Crystal, System, Functional, Remark, La–S distance between the reacting atoms in the transition state [Å], C–Hf distance between the reacting atoms in the transition state [Å], Shortest reacting La–C distance at the TS (of 5) [Å], "TS La–C distance (reacting, longest of 5) [Å]", S–Hf distance between the reacting atoms in the transition state [Å]
amorphous HfO2 with 6.7 OH per nm², "reaction [C4H9S]* + LaCp3 → C5H5* + [C4H9S]La(C5H5)2* (LaCp3 = tris(cyclopentadienyl)lanthanum) at a full inhibitor layer of butanethiol (bound by BuSH + OH* → C4H9S* + H2O; 3.3 per nm²), 1.19 nm² cell", r2SCAN+rVV10, an unconfirmed saddle; one patch of a glass that a learned potential made, 2.97, 3.23, 2.83, 2.93, 3.96